Simulation summary

Crystal & System & Theory & Remark & Result \\
\hline
hydrogen-passivated silicon (001) 2×1 surface at −1.5% strain parallel to the surface & neutral Pb atom on Si's site, 2.29 nm² cell & ωB97M-V//r2SCAN+rVV10 & r2SCAN+rVV10 missed its lab check & energy of the atom in the outermost layer relative to the ninth layer -0.12 eV; energy change on moving the atom from the ninth to the second layer -0.23 eV; E$_{seg}$, 9th → 3rd layer, between dimer rows (negative if favorable) -0.29 eV; ΔE$_{seg}$ (L9 → L3, sub-dimer-row site), <0 favourable 0.07 eV; segregation energy from layer 9 to layer 4 (between dimer rows), negative if favorable -0.25 eV; fourth-layer segregation energy under a dimer row, referenced to the ninth layer, negative if favourable 0.18 eV \\
clean Si(001)-2×1, strained by +3.0% in its plane & neutral C atom on Si's site, 2.51 nm² cell & r2SCAN+rVV10 & this method missed its lab check; a bare dimer is flat rather than buckled in some state; on this stretched face a flat dimer may be lower & segregation energy from the ninth atomic layer to the top atomic layer (negative if favourable) -1.24 eV; E$_{seg}$(9→2), negative if favourable -0.61 eV; energy to move the atom from the ninth to the third atomic layer in the trough between dimer rows, negative if favourable 0.32 eV; segregation energy L9 → L3 (under a dimer row), negative if segregation is favoured -0.82 eV; E$_{seg}$ from layer 9 to layer 4 between dimer rows, negative if favourable 0.27 eV; segregation energy, ninth to fourth atomic layer beneath a dimer row, negative values favorable -0.94 eV \\
bromine-passivated silicon (001) surface with 2×1 periodicity & neutral Te atom on Si's site, 2.36 nm² cell & HSE06-D3(BJ)//r2SCAN+rVV10 & r2SCAN+rVV10 missed its lab check; its electronic state is in doubt & energy of the atom in the outermost layer relative to the ninth layer -1.03 eV; energy change on moving the atom from the ninth to the second layer -0.45 eV; E$_{seg}$, 9th → 3rd layer, between dimer rows (negative if favorable) 0.00 eV; segregation energy from layer 9 to layer 4 (between dimer rows), negative if favorable -0.09 eV; fourth-layer segregation energy under a dimer row, referenced to the ninth layer, negative if favourable 0.00 eV; E(layer 6) − E(layer 9) 0.01 eV \\
hydrogen-passivated silicon (001) 2×1 surface at +3.0% strain parallel to the surface & neutral S atom on Si's site, 2.51 nm² cell & rev-vdW-DF2//r2SCAN+rVV10 & r2SCAN+rVV10 missed its lab check; may include the trapping of the dopant's carrier & energy of the atom in the outermost layer relative to the ninth layer 0.38 eV; ΔE$_{seg}$ (L9 → L3, sub-dimer-row site), <0 favourable -0.24 eV; fourth-layer segregation energy under a dimer row, referenced to the ninth layer, negative if favourable 0.00 eV; 9th-layer-to-top-layer segregation energy with that site's H lost as gas-phase ½ H$_2$, negative meaning favourable -1.07 eV \\